DFT results

Q: What does DFT-r2SCAN give for Sc2Fe3Sn (P63/mmc)?
A: The Sc 3d electron count per atom (filled states) is 1.9, the occupied Sc 3d band center relative to the Fermi level is -1.68 eV, the Fe 3d electron count per atom (filled states) is 6.8, the occupied Fe 3d band center relative to the Fermi level is -2.35 eV, the Sn 5s electron count per atom (filled states) is 1.4 and the occupied Sn 5s band center relative to the Fermi level is -8.33 eV.

Q: What does DFT-r2SCAN give for Gd$_5$Si$_3$C (P6$_3$/mcm)?
A: The Gd 5d electron count per atom (filled states) is 2.0, the Gd 4f electron count per atom (filled states) is 7.0, the occupied Gd 4f band center relative to the Fermi level is -4.77 eV, the Si 3p electron count per atom (filled states) is 3.1, the occupied Si 3p band center relative to the Fermi level is -1.57 eV and the C 2p electron count per atom (filled states) is 3.2.

Q: What does DFT-r2SCAN give for Y2TeO6 (P21/c)?
A: The O 2p electron count per atom (filled states) is 5.0 and the band center ε_2p − E$_{VBM}$ of occupied O states is -1.98 eV.

Task: estimate the r²SCAN+rVV10 result for Tl$_2$UO$_2$F$_4$ (C2/m).
Answer: Tl 6s electron count per atom (filled states) 1.8, band center ε_6s − E$_{VBM}$ of occupied Tl states -1.96 eV, Tl 6p electron count per atom (filled states) 0.4, band center ε_6p − E$_{VBM}$ of occupied Tl states -3.39 eV, U 6d electron count per atom (filled states) 1.6 and band center ε_6d − E$_{VBM}$ of occupied U states -3.70 eV

Q: What does DFT-r2SCAN give for TiRh2Cu (P4/mmm)?
A: The Ti 3d electron count per atom (filled states) is 2.8, the occupied Ti 3d band center relative to the Fermi level is -2.54 eV, the Rh 4d electron count per atom (filled states) is 8.4, the occupied Rh 4d band center relative to the Fermi level is -2.61 eV, the Cu 3d electron count per atom (filled states) is 9.7 and the occupied Cu 3d band center relative to the Fermi level is -2.81 eV.

Task: estimate the r²SCAN+rVV10 result for C$_{14}$H$_{10}$N$_8$S$_2$ (P$\bar{1}$).
Answer: S 3p electron count per atom (filled states) 3.8 and band center ε_3p − E$_{VBM}$ of occupied S states -3.31 eV

Q: What does DFT-r2SCAN give for RbCeVO5 (C2/c)?
A: The V 3d electron count per atom (filled states) is 2.9, the band center ε_3d − E$_{VBM}$ of occupied V states is -2.98 eV, the O 2p electron count per atom (filled states) is 4.7 and the band center ε_2p − E$_{VBM}$ of occupied O states is -1.83 eV.

Task: estimate the DFT-r2SCAN result for ReN$_2$ (P2$_1$/c).
Answer: Re 5d electron count per atom (filled states) 4.7, occupied Re 5d band center relative to the Fermi level -4.06 eV, N 2p electron count per atom (filled states) 3.8 and occupied N 2p band center relative to the Fermi level -5.16 eV

Q: What does r²SCAN+rVV10 give for C$_5$H$_{11}$Cl$_2$NO$_2$PtS (P1)?
A: The C 2p electron count per atom (filled states) is 2.8, the band center ε_2p − E$_{VBM}$ of occupied C states is -5.49 eV, the O 2p electron count per atom (filled states) is 4.6, the band center ε_2p − E$_{VBM}$ of occupied O states is -4.85 eV, the S 3p electron count per atom (filled states) is 3.7 and the band center ε_3p − E$_{VBM}$ of occupied S states is -3.76 eV.

Q: What does DFT-r2SCAN give for Ca$_4$Ag$_2$Ga (R$\bar{3}$m)?
A: The Ag 4d electron count per atom (filled states) is 9.9, the occupied Ag 4d band center relative to the Fermi level is -4.99 eV, the Ga 4s electron count per atom (filled states) is 1.7, the occupied Ga 4s band center relative to the Fermi level is -5.66 eV, the Ga 4p electron count per atom (filled states) is 3.5 and the occupied Ga 4p band center relative to the Fermi level is -1.16 eV.

Task: estimate the DFT-r2SCAN result for BaRh$_2$(SeO$_3$)$_4$ (P2/c).
Answer: O 2p electron count per atom (filled states) 4.8 and band center ε_2p − E$_{VBM}$ of occupied O states -3.94 eV

Q: What does DFT-r2SCAN give for La2Pt4SnGe3 (P-4m2)?
A: The Sn 5s electron count per atom (filled states) is 1.3, the occupied Sn 5s band center relative to the Fermi level is -8.02 eV, the Sn 5p electron count per atom (filled states) is 2.6, the occupied Sn 5p band center relative to the Fermi level is -3.71 eV, the Ge 4s electron count per atom (filled states) is 1.4 and the occupied Ge 4s band center relative to the Fermi level is -9.16 eV.